Calculated properties

[harmonic transition-state theory on r²SCAN+rVV10//rev-vdW-DF2] decomposition of adsorbed Mo(NH2)(HI)I3 to adsorbed Mo(NH2)I3 and HI over the Mo/N-terminated (001) surface of β-Mo2N (remark: the same calculation in rev-vdW-DF2 missed its lab check on barriers; the program warned about an electronic state; close to its periodic image, so may depend on the cell's size; may include the slab's own magnetism; only an estimate, as no saddle converged): log10(k_rev/s⁻¹) at 300 °C, per site at unit coverages = 8.1
[RPBE//rev-vdW-DF2] HCHO* → HCO* + H* on Mo(110) precovered with 2.9 (CH3)3CN/nm², cell cross-section 1.75 nm^2 (remark: the clean surface's cell may differ in width): transition-state energy relative to that on the clean surface, both referenced to the gas phase = 0.45 eV
[rev-vdW-DF2] adsorbed Al monomer on ML 1T-ZrS2 (remark: the same calculation in r2SCAN+rVV10 missed its lab check on barriers): adatom migration barrier for hopping in the most favourable direction = 0.187 eV
[RPBE on r²SCAN+rVV10 geometries] single cesium adatom on suspended monolayer InSe without defects (remark: the same calculation in r2SCAN+rVV10 missed its lab check; may not be converged): E_ads at the most favorable site, referenced to the isolated atom, positive for binding = 1.41 eV, transition-state energy for penetration relative to the free atom = 1.52 eV
[PBEsol on rescaled r²SCAN geometries] NiSi [Pnma], As-As pair (As on Si's site), MnP type structure, 96-site supercell, 3.19 Å apart, on lattice sites 3.16 Å apart, sharing 2 host neighbours (remark: not checked against measurements): binding energy Eb (positive values indicate an attractive interaction) = 0.021 eV
[r²SCAN+rVV10] orthorhombic antipolar Hf0.5Zr0.5O2 (space group No. 61, Pbca) containing aluminum on 12.5% of its cation sites and charge-balancing oxygen vacancies on 3.12% of its O sites, epitaxially strained to the (111) plane of the polar phase at 0% biaxial strain, in its own lowest-energy orientation, single Hf14Zr14Al4O62 SQS: mean net Bader charge of Al = 2.59 e, mean net Bader charge of Hf = 2.72 e, mean net Bader charge of Zr = 2.68 e, mean net Bader charge of O = -1.39 e
[binary-encounter-Bethe (BEB) theory on G0W0 levels//ωB97X-D3(BJ)] gaseous SnH3(OSiMe3), name: trihydrido(trimethylsiloxo)tin (remark: not checked against measurements): rate coefficient for ionization by electron impact (Maxwell–Boltzmann distribution, k_BT_e = 2 eV) = 3.8e-16 m³/s, rate coefficient for ionization by electron impact (Maxwell–Boltzmann distribution, k_BT_e = 3 eV) = 3.6e-15 m³/s, rate coefficient for ionization by electron impact (Maxwell–Boltzmann distribution, k_BT_e = 5 eV) = 2.5e-14 m³/s, rate coefficient for ionization by electron impact (Maxwell–Boltzmann distribution, k_BT_e = 10 eV) = 1.4e-13 m³/s
[r2SCAN] substitutional fluorine impurity (F_O) in an amorphous oxide of In and Zn in the atomic ratio 1:3, former O site (originally Zn/Zn/In/Zn neighbors at 1.93/1.96/2.17/2.19 Å), EF at CB edge, vs. 1/2 F2 and 1/2 O2 (remark: a learned potential made the glass; not checked against measurements; one site in one model): formation energy in charge state +1 = -1.57 eV
[PBEsol on r²SCAN geometries] titanium diboride (TiB2) [P6/mmm], Ga diffusing by the vacancy mechanism, Ti-site substitutional–vacancy pair, vacancy also on the Ti site (remark: not checked against measurements; an upper bound; activation energies built on it missed their lab check): barrier to migration parallel to the (001) plane = 5.33 eV, upper bound on the 3D migration barrier = 8.89 eV, E_saddle,max (solute hops) − E_min (solute–vacancy pair) = 0.41 eV
[CCSD(T)//ωB97X-D3(BJ)] the gas-phase dissociative ionization e⁻ + SnMe3(NSi2H6) → SnMe2(NSi2H6) + CH3⁺ + 2 e⁻ (remark: not checked against measurements): thermodynamic energy threshold E_thr at 0 K = 12.79 eV
[PBE0-D3(BJ)//ωB97X-D3(BJ)] gas-phase abstraction Rh(EtCp)(chd) + Br → Rh(cyclo[C(CH2CH2)CHCHCHCH])(chd) + HBr, chd: 1,3-cyclohexadiene (remark: the same calculation in ωB97M-V missed its lab check on transition metals' reaction enthalpies): heat of reaction ΔH at 298 K = 49.8 kJ mol⁻¹
[RPBE//rev-vdW-DF2] SiH2I2 adsorbed on Si-terminated PtSi(011) (axes b < a < c) precovered with 4.4 PF3 per nm², cell cross-section 1.58 nm^2 (remark: the same calculation in rev-vdW-DF2 missed its lab check on clean surfaces; the layer has a lower arrangement that the search missed; the search may have missed a lower arrangement of the layer; it binds differently on the clean surface): adsorption energy difference from the bare surface (positive if weaker) = 0.20 eV
[rev-vdW-DF2] atomic I adsorbed on Ru/Si-terminated CsCl-type RuSi(110) precovered with 6.2 CO per nm², cell cross-section 0.97 nm^2 (remark: this method missed its lab check on clean surfaces): adsorption energy, with more negative values meaning stronger binding = -2.61 eV, adsorption energy difference from the bare surface (positive if weaker) = 0.12 eV
[LAK on r²SCAN geometries] amorphous In-Zn-O with In:Zn = 5:1, O atom (bonded to 3 In and 1 Zn; to 2 In and 1 Zn without the defect; 3.00 Å from the defect) at an O vacancy (charge +2; the missing O was bonded to 4 In; nearest metals In at 2.4 Å, In at 2.4 Å, In at 2.5 Å, In at 2.6 Å and Zn at 3.7 Å) (remark: such values missed their lab check; a learned potential made the glass; the sign means little, as η is near 1): nuclear quadrupole coupling constant C_Q of ¹⁷O = -2.58 MHz
[r2SCAN] amorphous In-Ga-O with In:Ga = 1:2, In atom (bonded to 5 O; 2.71 Å from the defect) at interstitial H (charge +1; as a hydroxyl; nearest metals Ga at 2.4 Å, In at 2.6 Å, In at 2.7 Å, In at 3.0 Å and Ga at 3.1 Å) (remark: not checked against measurements; a learned potential made the glass; without the cell's charged background, about 0.2 eV higher per unit of positive charge; with the core hole its sign may differ): initial-state In 1s binding energy relative to the average for indium in the defect-free film = 0.52 eV, In 1s BE shift (initial state only, same atom, defective minus pristine) = 0.06 eV
[r2SCAN] amorphous Ga-Zn-O with Ga:Zn = 1:2, O atom (bonded to 2 Ga and 2 Zn; 3.19 Å from the defect) at interstitial H (charge +1; as a hydroxyl; nearest metals Zn at 2.4 Å, Zn at 2.5 Å, Zn at 2.6 Å, Zn at 3.2 Å and Zn at 3.2 Å) (remark: not checked against measurements; a learned potential made the glass; without the cell's charged background, about 0.2 eV higher per unit of positive charge; with the core hole its sign may differ): initial-state O 1s binding energy relative to the average for oxygen in the defect-free film = 0.20 eV, O 1s BE shift (initial state only, same atom, defective minus pristine) = -0.30 eV